Q: What does r2SCAN on r2SCAN+rVV10 geometries give for intact adsorbed Co2(CO)8 on clean (111) surface of copper (coverage = 1.14/nm2) (remark: at best metastable, as a reacted form is lower)?
A: The post-adsorption work function φ is 5.22 eV.

Q: What does r2SCAN on r2SCAN+rVV10 geometries give for intact adsorbed AlEt3 on Ru(0001), with a full layer of H in fcc hollows (coverage 0.99 per nm²)?
A: The post-adsorption work function φ is 5.02 eV.